TiTaNbMo2Tc2 (space group R3m) by r2SCAN -> shear elastic modulus 116 GPa, Young's modulus (Y) 299 GPa
Zr2Te3 (space group R-3) by r²SCAN+rVV10 -> calculated density 6.62 g/cm^3, E_hull (compound itself excluded from the hull) 2 meV/atom, cohesive energy 4.97 eV per atom, N(EF) 0.43 per eV per atom
intermetallic Y6Pd16Al7 (space group Fm-3m) by r2SCAN -> atomic volume 17.3 Å3/atom
strontium lanthanum aluminum oxide (SrLaAlO4) (space group Cmcm) by DD-r²SCANH with spin-orbit coupling -> DD-r²SCANH direct–fundamental gap difference Eg,dir − Eg 0.00 eV
zinc scandium zirconium nitride (ZnScZr2N2) (space group P6_3/mmc), (0001) facet by r2SCAN -> surface formation energy 1.78 J m-2
intermetallic Tb3Al2 (space group P4_2/mnm) by r2SCAN (remark: 4f moments left out) -> net spin moment 0.00 μ_B/atom
iron nickel silicide (Fe3Ni2Si3) (space group P6_3/mcm), (10-12) facet by RPBE -> Ead of H using RPBE -0.40 eV, OH adsorption energy using the revised PBE functional of Hammer, Hansen and Nørskov -0.71 eV, difference in adsorption energy (H minus OH) calculated with the RPBE functional 0.30 eV
Re2GaAlSi2 (space group P4mm) by r2SCAN -> calculated band gap volume deformation potential 0.72 eV, hydrostatic pressure coefficient of Eg -3.2 meV per GPa, calculated volume deformation potential of the minimum direct band gap 0.61 eV
BaLa2ZnTeSe4 (space group I4/mcm) by r²SCAN+rVV10 -> shear elastic modulus 26 GPa, Young's modulus (Y) 67 GPa
sodium aluminum hydride (Na3Al2H9) (space group P6_3/m) by r²SCAN+rVV10 -> net spin moment 0.00 μ_B/atom
PrYSiO4Te (space group Pbcm) by HSE06 (remark: 4f levels left out) -> calculated smallest direct band-gap energy Eg,dir 2.93 eV, calculated band gap including spin-orbit coupling 2.88 eV
niobium silicide (Nb5Si3) (space group I4/mcm) by r2SCAN -> shear elastic modulus 113 GPa, Young's modulus (Y) 285 GPa; vs observed: Young's modulus 330 GPa
silver molybdenum oxide (AgMo2O7) (space group P2_1) by r²SCAN+U -> largest site-resolved magnetic moment 0.45 Bohr magnetons, Js 0.00 T, min(E_non-FM) − EFM -27 meV per magnetic atom
CoScCrO4 (space group Imma), start: r²SCAN by spin-polarised G₀W₀@r²SCAN (with r²SCAN+U's spin-orbit coupling added) -> Eg (r²SCAN+G₀W₀+SOC) 2.70 eV, conduction band edge spin splitting (r2SCAN+G0W0 with SOC) 0.60 eV, spin-orbit-corrected offset of the lowest empty d level above EC in single-shot GW starting from r2SCAN 0.00 eV
MnInO(BO3) (space group Pnma), elements: metals by r²SCAN+U -> formation energy E_f of the most favorable swap defect between two different elements 0.26 eV
Mg2BiI (space group I-42d) by r²SCAN+rVV10 -> bulk modulus K 25 GPa